r2SCAN gives LiCaBi (P-62m) an electron effective mass of 0.24 m_e.

r2SCAN gives triclinic H3Br4O2Cl (P1, #1) an electron effective mass of 1.69 m_e.

r2SCAN+rVV10 gives cubic Cs2AgRhCl6 (Fm-3m, #225) an electron effective mass of 0.47 m_e.

r2SCAN+U predicts that cubic manganese(II) oxide (F-43m, #216) has an electron effective mass of 0.36 m_e.

r2SCAN+rVV10 gives tetragonal K3NaW2Tc2O12 (I-42d, #122) an electron effective mass of 2.38 m_e.

r2SCAN+D4 gives triclinic SiS2OF6 (P1, #1) an electron effective mass of 4.66 m_e.

r2SCAN+rVV10 gives orthorhombic NaOH·2H2O (Pmm2, #25) an electron effective mass of 0.51 m_e.